Computed values

## elementary step NH(ads) + O(ads) → OH(ads) + N(ads) on Cu(111)
RPBE//rev-vdW-DF2 results
remark: not checked against measurements
reaction energy relative to isolated adsorbed species, without coadsorbate interactions: 0.69 eV

## the reaction cyclo[CH(O)CHCHCHCH]* → (Cp)* + O* on Ru(0001)
rev-vdW-DF2 results
remark: not checked against measurements
reaction energy relative to isolated adsorbed species, without coadsorbate interactions: -1.49 eV

## clean (110) surface of tungsten, reaction [C2H6N]* + HfCpCl3 → Cl* + [C2H6N]Hf(C5H5)Cl2 (HfCpCl3 = trichloro(cyclopentadienyl)hafnium) at a full inhibitor layer of bis(dimethylamino)dimethylsilane (bound by SiMe2(NMe2)2 → SiC4H12N* + C2H6N*; 1.3 per nm²), cell footprint 1.48 nm²
optB88-vdW//r2SCAN+rVV10 results
remark: not checked against measurements
reaction energy before product desorption, relative to the separated reactants: -0.91 eV

## ligand dissociation step *Al(CH$_3$CH(CH$_2$)CH$_3$)3 → *Al(CH$_3$CH(CH$_2$)CH$_3$)2 + *CH$_3$CH(CH$_2$)CH$_3$ over the Al–Ir-terminated IrAl (110) facet
r2SCAN+rVV10//rev-vdW-DF2 results
remark: this method puts whole depositions too far uphill
reaction energy relative to isolated adsorbed species, without coadsorbate interactions: -1.13 eV